Ba2Pd3Ga4Sn (C222, orthorhombic), Zn_Ga defect (site 1 of 3), 1-in-12 replacement by PBEsol (remark: doubtful: a reported test of magnetic order or of stability may not show what is said of it) => DOS near E_F (about ±0.4 eV) 0.504 states/eV per atom
Co3Pt2Pd2Ni (P-4m2, tetragonal), Cu_Co defect (site 3 of 3), 1-in-12 replacement by r2SCAN => a 3.821 angstrom, c 7.263 angstrom, average distance from the impurity site to the 12 nearest atoms 2.677 angstrom, ΔV/V (per-atom volumes) 0.358 %
In3TiGa5Sb9 (Cc, monoclinic), two widely spaced dopants by r2SCAN => computed largest eigenvalue gap in the neighborhood of the Fermi level 0.237 eV, computed energy gap between occupied and unoccupied states 0.237 eV
ordered In0.875Ga0.125Se (Cm, monoclinic), 2D slab, 1L nanosheet by r²SCAN+D3(BJ) => average nearest-neighbor distance 2.595 angstrom, thickness excluding van der Waals radii 5.453 angstrom, a 7.968 angstrom
Sr2MgSn(110) surface (Fm-3m, cubic), thickness t = 8.5 Å by r²SCAN+D3(BJ)-ATM => computed VBM–CBM gap 0.00 eV
CaCuZnAl(11-20) surface (R3m, rhombohedral), thickness t = 8.5 Å by r2SCAN => vacuum work function 4.03 eV
NbIr3(311) surface (Pm-3m, cubic), thickness t = 5.9 Å by PBEsol => DOS near E_F (about ±0.2 eV) 1.146 states/eV per atom
ZnSn2Bi(11-20) surface (R3m, rhombohedral), thickness t = 4.4 Å by HSE06 (remark: doubtful) => vacuum work function 4.23 eV